{"formula": "CuAu-I-type Ga2AsSb", "case": "biaxially strained by -2.4% in the (001) plane", "xc": "PBE0", "calculated smallest direct gap [eV]": 1.202, "experiment": "unstrained GaAs0.5Sb0.5 (alloy, F-43m): band gap = 0.81 eV"}
{"formula": "hexagonal LaRu3Si2", "sg": "P6/mmm, #191", "case": "(10-10) plane strained biaxially by +2%, remaining dimensions unchanged", "xc": "r2SCAN", "density of states within about 0.2 eV of the Fermi level [states/eV per atom]": 0.917}
{"formula": "monoclinic SiSn", "sg": "Cm, #8", "case": "biaxially strained by +0.75% in the (001) plane", "xc": "PBEsol", "volume [Å³ per atom]": 26.8}
{"formula": "SiGe", "sg": "R-3m", "case": "+2% uniaxial strain along [11-20]", "xc": "PBE", "energy relative to the unstrained cell [meV/atom]": 3.665, "uniaxial stress, positive in tension [GPa]": 2.626}
{"formula": "tetragonal GaYN2", "sg": "P4/mmm, #123", "xc": "PET-MAD-S 1.6 (machine-learned potential)", "elastic constant C44 [GPa]": 113.7}
{"formula": "SnF2", "sg": "P42/mnm", "xc": "PET-OMAD-S (machine-learned potential)", "energy relative to the P41212 structure [meV/atom]": 91.39}
{"formula": "monoclinic LaScO3", "sg": "C2/m, #12", "case": "biaxially strained by -1% in the (100) plane", "xc": "MACE-MPA-0 (machine-learned potential)", "energy relative to the unstrained cell [meV/atom]": 2.015, "mean in-plane stress, positive in tension [GPa]": -1.973}
{"formula": "orthorhombic Sr2ScMnO5F", "sg": "Pmmm, #47", "xc": "MACE-MPA-0 (machine-learned potential)", "remark": "not the ground state", "bulk modulus [GPa]": 122}
{"formula": "Sr2CaF6", "sg": "Immm", "case": "at 10 GPa", "xc": "r2SCAN", "calculated band gap [eV]": 8.32}
{"formula": "PbZnS2", "sg": "P3m1", "xc": "LDA", "formation energy [eV per atom]": -0.64}
{"formula": "tetragonal Cu2CdSnS4", "sg": "I-42m, #121", "case": "in the unit cell of Cu2CdSnSe4", "xc": "PBE+D3(BJ)+SOC", "remark": "doubtful: so small a gap may close between the k-points", "calculated band gap [eV]": 0.03, "experiment": "unstrained Cu2CdSnS4 (stannite, I-42m): band gap = 1.29 eV (direct)"}
{"formula": "rhombohedral InGa2AlO6", "sg": "R3, #146", "xc": "SevenNet-0 (machine-learned potential)", "lowest optical phonon at the zone centre (negative if imaginary) [cm⁻¹]": 134.8}